First-principles data

r²SCAN run on CrGaMo₂ (space group Ama2, no. 40) finished: V_zz at the Cr nucleus = 1.70 ×10²¹ V/m², quadrupole asymmetry parameter for chromium = 0.80, abs(C_Q) for Cr = 6.17 MHz, highest zero-field quadrupole resonance frequency of the Cr nuclei = 3.40 MHz, V_zz at the Ga nucleus = -1.49 ×10²¹ V/m², quadrupole asymmetry parameter for gallium = 0.24
r²SCAN run on IrNi₂Ta (space group P4/mmm, no. 123) finished: V_zz at the Ta nucleus = 6.60 ×10²¹ V/m², quadrupole asymmetry parameter for tantalum = 0.00, abs(C_Q) for Ta = 506 MHz, highest zero-field quadrupole resonance frequency of the Ta nuclei = 108 MHz, V_zz at the Ni nucleus = 2.97 ×10²¹ V/m², quadrupole asymmetry parameter for nickel = 0.66